compound & case & method & remark & result \\
\hline
single adatom of Au on a one-layer-thick MoS$_2$ sheet & without surface reaction & rev-vdW-DF2 & the same calculation in r2SCAN+rVV10 missed its lab check & E$_b$ = E$_{slab}$ + E$_{atom}$ − E$_{slab}$+atom 0.90 eV \\
gas-phase reaction SiH$_2$Cl$_2$ + (CH$_3$)$_3$CNH$_2$ → SiHCl$_2$NHC(CH$_3$)$_3$ + H$_2$ & - & CCSD(T)//ωB97X-D3(BJ) & the same calculation in ωB97M-V missed its lab check on activation energies & enthalpy of activation at 298 K (singlet pathway, from separated reactants) 138.4 kJ mol⁻¹ \\